Computed values

Q: What does PET-OMat-S (machine-learned potential) give for gurimite (barium orthovanadate) (-2% biaxial strain in the (0001) plane)?
A: The energy relative to the unstrained cell is 4.706 meV/atom and the mean in-plane stress, positive in tension is -2.306 GPa.

Task: estimate the PET-OMat-S (machine-learned potential) result for tetragonal Mg$_{2}$Hf$_{2}$Mn in #139.
Answer: volume 19.8 Å³ per atom

Q: What does DFT-PBEsol give for Ta8V in I4/mmm?
A: The density of states within about 0.2 eV of the Fermi level is 1.397 states/eV per atom.

Task: estimate the HSE06+D3(BJ) result for tetragonal NaCuBi$_{2}$O$_{2}$S$_{2}$ in #115 (remark: doubtful: it includes the strain energy of another functional's geometry).
Answer: formation energy -0.91 eV per atom

Q: What does PET-OMat-S (machine-learned potential) give for cubic Mn$_{2}$CoSi in #216?
A: The volume is 11.1 Å³ per atom.

Q: What does mBJ give for triclinic PdO$_{2}$F$_{2}$ in #2 (at 1 GPa)?
A: The calculated smallest direct gap is 2.084 eV.

Q: What does DFT-r2SCAN give for PbGeSi4N8 in I-4?
A: The hole mass (harmonic mean over directions) is 1.471 m_e.

Q: What does r2SCAN+D3(BJ) give for Zr3Pt2Se10 in C2/m?
A: The lattice constant a is 13.97 Å, the lattice constant b is 3.747 Å, the lattice constant c is 13.93 Å, the density is 6.621 g/cm³, the mean distance to the nearest neighbour is 2.596 Å and the β of the conventional cell is 90.92 °.

Q: What does DFT-PBEsol give for tetragonal SrPd$_{2}$Pb$_{2}$ in #129 (on the lattice of SrPd2Sn2)?
A: The density of states within about 0.2 eV of the Fermi level is 0.512 states/eV per atom.

Q: What does DFT-HSE06 give for orthorhombic PdGeS in #29?
A: The volume is 17.0 Å³ per atom.

Q: What does HSEsol give for rhombohedral Ni$_{2}$SSe$_{2}$ in #166 (at 6 GPa)?
A: The calculated band gap is 0.00 eV.

Task: estimate the DFT-r2SCAN result for orthorhombic Au$_{2}$GaSn$_{2}$ in #36.
Answer: formation energy -0.11 eV per atom